compound, symmetry, case, theory, remark, result
CuHg₂InS₄, "Pmn2₁, no. 31", antisite indium on the mercury sublattice (InHg), DFT-HSE06, -, (+1/0) CTL above the VBM 0.72 eV; (+1/0) CTL below the CBM 0.00 eV
CuAlTeSe, "Cc, no. 9", substitutional magnesium on the copper site (MgCu), r²SCAN with HSE06 band edges, further charges may be stable, (+1/-1) CTL above the VBM 2.01 eV; (+1/-1) CTL below the CBM 0.15 eV
beta-Si₃N₄, "P6₃/m, no. 176", carbon–aluminum complex (CN–AlSi), DFT-HSE06, -, (+1/0) CTL above the VBM 0.22 eV; (+1/0) CTL below the CBM 5.55 eV; (0/-1) CTL above the VBM 1.95 eV; (0/-1) CTL below the CBM 3.83 eV; (-1/-2) CTL above the VBM 2.98 eV; (-1/-2) CTL below the CBM 2.79 eV
Li2GeO3, Cmc21, Al on Ge's site, r²SCAN with HSE06 band edges, -, (+1/0) CTL above the VBM 0.56 eV; (+1/0) CTL below the CBM 5.11 eV; (0/-1) CTL above the VBM 1.81 eV; (0/-1) CTL below the CBM 3.86 eV
BaSiF₆, "R3̄m, no. 166", substitutional chromium on the silicon site (CrSi), DD-RSH-CAM, -, (-1/-2) CTL above the VBM 11.31 eV; (-1/-2) CTL below the CBM 3.16 eV
BaGeSiS₄, "P2₁/m, no. 11", substitutional gallium on the germanium site (GaGe), r²SCAN+rVV10 with HSE06 band edges, -, (+1/-1) CTL above the VBM 1.68 eV; (+1/-1) CTL below the CBM 1.72 eV
Mg₂NF, "I4₁/amd, no. 141", interstitial nitrogen (Nᵢ), DFT-HSE06, -, (+2/+1) CTL above the VBM 0.17 eV; (+2/+1) CTL below the CBM 3.43 eV; (+1/0) CTL above the VBM 1.92 eV; (+1/0) CTL below the CBM 1.68 eV; (0/-1) CTL above the VBM 2.64 eV; (0/-1) CTL below the CBM 0.96 eV
ordered Zr₀.₇₅Ti₀.₂₅O₂, "I4̄2m, no. 121", "antisite titanium on the zirconium sublattice (TiZr), Wyckoff 4d, x = 0, y = 0.5, z = 0.25", r²SCAN with HSE06 band edges, further charges may be stable, (+3/+2) CTL above the VBM 0.82 eV; (+3/+2) CTL below the CBM 4.31 eV; (+2/0) CTL above the VBM 0.90 eV; (+2/0) CTL below the CBM 4.23 eV; (0/-1) CTL above the VBM 4.25 eV; (0/-1) CTL below the CBM 0.88 eV
monoclinic HfO₂, -, hydrogen–vacancy complex (Hᵢ–V_O), DFT-r2SCAN, at or just beyond a band edge in HSE06, (-2/-3) CTL above the VBM 4.89 eV
LaAgOTe, "P4/nmm, no. 129", substitutional strontium on the silver site (SrAg), r²SCAN with HSE06 band edges, further charges may be stable, (+1/-1) CTL above the VBM 1.75 eV; (+1/-1) CTL below the CBM 0.65 eV; (-1/-3) CTL above the VBM 2.08 eV; (-1/-3) CTL below the CBM 0.31 eV
bixbyite Y₂O₃, -, vacancy–calcium complex (VY–CaY), DFT-r2SCAN, the host may rearrange around Ca_Y–v_Y(+1); the host may rearrange around Ca_Y–v_Y(0), (+1/0) CTL above the VBM 0.29 eV
wurtzite ZnTe, "P6₃mc, no. 186", substitutional iodine on the tellurium site (ITe), DFT-HSE06, further charges may be stable, (+1/-1) CTL above the VBM 2.24 eV; (+1/-1) CTL below the CBM 0.11 eV
LaV₂O₆(IO₃), "Pbcm, no. 57", interstitial oxygen (Oᵢ), DFT-HSE06, further charges may be stable, (+4/+2) CTL above the VBM 0.98 eV; (+4/+2) CTL below the CBM 2.97 eV; (+2/0) CTL above the VBM 1.16 eV; (+2/0) CTL below the CBM 2.80 eV; (0/-2) CTL above the VBM 2.95 eV; (0/-2) CTL below the CBM 1.01 eV
BaCuSeF, "P4/nmm, no. 129", substitutional magnesium on the copper site (MgCu), DFT-HSE06, further charges may be stable, (+1/-1) CTL above the VBM 2.44 eV; (+1/-1) CTL below the CBM 0.11 eV
InGaZnO₄, "P2/m, no. 10", "vacancy–gallium complex (VIn–GaZn), long-range-ordered alloy", DFT-r2SCAN, the host may rearrange around Ga_Zn–v_In(+1); Ga_Zn–v_In can rearrange into a lower defect, (+1/-1) CTL above the VBM -0.09 eV
Ba₂Si, "Pnma, no. 62", interstitial barium (Baᵢ), r²SCAN with HSE06 band edges, further charges may be stable, (+2/+1) CTL above the VBM 0.29 eV; (+2/+1) CTL below the CBM 0.01 eV; (+1/0) CTL above the VBM 0.30 eV; (+1/0) CTL below the CBM 0.00 eV
CaMg₃GeN₄, "Cm, no. 8", "magnesium monovacancy (VMg), Wyck. 2a, frac. coords. 0.79 0 0.15", DFT-HSE06, -, (-1/-2) CTL above the VBM 0.98 eV; (-1/-2) CTL below the CBM 1.35 eV
BaSr₂MgSi₂O₈, "P3̄m1, no. 164", "substitutional nitrogen on the oxygen site (NO), atomic position 6i: 0.18, 0.82, 0.68", DFT-HSE06, -, (+1/0) CTL above the VBM 1.17 eV; (+1/0) CTL below the CBM 5.49 eV; (0/-1) CTL above the VBM 2.41 eV; (0/-1) CTL below the CBM 4.25 eV
RuSbS, "P2₁/c, no. 14", substitutional phosphorus on the sulfur site (PS), r²SCAN with HSE06 band edges, -, (0/-1) CTL above the VBM 0.05 eV; (0/-1) CTL below the CBM 1.49 eV
ordered AgIn₀.₅Al₀.₅O₂, "P3̄m1, no. 164", substitutional tin on the indium site (SnIn), r²SCAN with HSE06 band edges, -, (+1/0) CTL above the VBM 1.99 eV; (+1/0) CTL below the CBM 0.06 eV
SrSn₃S₄, "Pm, no. 6", substitutional lithium on the strontium site (LiSr), r²SCAN+rVV10 with HSE06 band edges, -, (0/-1) CTL above the VBM 0.01 eV; (0/-1) CTL below the CBM 1.08 eV
orthorhombic BiSbSe₃, -, hydrogen interstitial defect (Hᵢ), r²SCAN+rVV10 with HSE06 band edges, -, (+1/-1) CTL above the VBM 1.07 eV; (+1/-1) CTL below the CBM 0.26 eV
BiI₃, "P3̄1m, no. 162", interstitial iodine (Iᵢ), r²SCAN+rVV10 with HSE06 band edges, -, (+1/-1) CTL above the VBM 1.55 eV; (+1/-1) CTL below the CBM 1.33 eV
zinc-blende BN, -, antisite nitrogen on the boron sublattice (NB), r²SCAN with HSE06 band edges, -, (+2/+1) CTL above the VBM 1.53 eV; (+2/+1) CTL below the CBM 4.26 eV; (+1/0) CTL above the VBM 3.05 eV; (+1/0) CTL below the CBM 2.75 eV; (0/-1) CTL above the VBM 4.69 eV; (0/-1) CTL below the CBM 1.11 eV